r²SCAN+rVV10 predicts that the reaction [C8H17S]* + MoCl5 → Cl* + [C8H17S]MoCl4 at a full inhibitor layer of 1-octanethiol (bound by OctSH → C8H17S* + ½ H2; 6.1 per nm²) on bare tungsten(110) (slab cell with a surface area of 1.48 nm²) has a Bader partial charge on the reacting W atom in the transition-state structure of 0.21 e, a Bader partial charge on the reacting S atom in the transition-state structure of -0.58 e, a Bader partial charge on the reacting Mo atom in the transition-state structure of 1.15 e and a Bader partial charge on the reacting Cl atom in the transition-state structure of -0.61 e.